Simulation summary

Task: estimate the r2SCAN+rVV10 result for rhombohedral CdSnSeTe (space group R3m, #160) (same cell size and shape as SnGeSeTe).
Answer: mean NN distance 2.962 Å and average first-shell bond length around the Cd site 2.924 Å

Q: What does TASK give for NbMnGaC (space group P-6m2)?
A: The density of states within about 0.2 eV of the Fermi energy is 0.404 states/eV per atom, the spin polarization P close to the Fermi level is 4.16 % and the largest single-site spin moment (m_max) is 2.911 Bohr magnetons.

Task: estimate the PBEsol+U result for AuCu3-type YSn3 (space group Pm-3m).
Answer: volume 25.0 Å3/atom

Task: estimate the EAM (force field) result for rhombohedral Cu4Fe3 (space group R3, #146).
Answer: volume 11.9 Å3/atom